crystal; symmetry; case; lab value; functional; remark; result
double perovskite strontium magnesium tungstate; #87; (100) surface, d_slab = 8.2 Å; -; HSE06@PBE; -; electron affinity (EA) 2.9 eV
YCu4Al8; Immm; neutral Cu vacancy, 26-atom cell, from the pure elements; -; DFT-PBEsol; -; E_form 1.0 eV
CoAl3; #166; (11-20) surface, d_slab = 5.6 Å; -; DFT (LDA); -; net magnetic moment μ 0.2 Bohr magnetons per atom
ZrSnS2TeSe; -; sheet; -; MACE-MPA-0 (machine-learned potential); -; alloy formation energy referenced to the corresponding ZrSnS2Se2 and ZrSnS2Te2 sheets 12.01 meV atom⁻¹
gallium monoselenide (GaSe); #12; -; GaSe (phase not stated): hole mass = 0.5 m_e (density-of-states, approximate value, p-type, Hall constant); r2SCAN+D3(BJ); -; harmonic average of the effective mass of holes over crystal directions 0.321 m0
Zn2SSe; #160; (11-20) surface, d_slab = 7.9 Å; -; DFT-PBE; -; electron affinity (EA) 3.8 eV
cubic perovskite caesium calcium chloride; -; Na-for-Ca substitution, sublattice concentration 1/7; -; vdW-DF-cx; doubtful: it includes the strain energy of another functional's geometry; substitutional energy 4.9 eV
CoPdAs; #62; -; -; PET-OMat-S (machine-learned potential); without LO-TO splitting; ω_max(Γ) 289 cm-1
palladium diselenide (PdSe2); #205; (111) surface, d_slab = 7.3 Å; -; DFT-PBE; -; electronic density of states near the Fermi level (within about 0.2 eV) 0.676 states/eV per atom
titanium(III) nitride (TiN); -; (001) surface, d_slab = 12.7 Å; TiN (Fm-3m): work function = 3.74 eV (approximate value); DFT-PBE; -; work function Φ 2.9 eV
In3GaScAlN6; Cm; -; -; AM05; -; me* 0.16 m0
K4AgAuSbAs; #8; -; -; DFT-PBEsol; -; bulk elastic modulus 21 GPa
Ti2NbTa2C5; #12; neutral vacancy on the Ti sublattice, 30 atoms per supercell, pure elements as reference; -; PET-OMAD-S (machine-learned potential); -; E_form 6.2 eV
In; -; (001) film, about 13 Å thick, with Ti for the outermost In; -; DFT-PBEsol; -; "spin polarization around the Fermi energy 22.79 %; maximum spin magnetic moment on a single atom 1.075 Bohr magnetons"
B2AlN3; #119; (100) surface, d_slab = 4.1 Å; -; PET-OMat-S (machine-learned potential); -; specific surface energy 2.3 J/m²
Pt2AgZn; #47; neutral vacancy on the Pt sublattice, in-plane biaxial strain of +1%, (100)-oriented ({100} in the tetragonal setting), supercell size 32 atoms, elemental reference states; -; DFT (r2SCAN); doubtful: it includes the strain energy of another functional's geometry; E_form 1.1 eV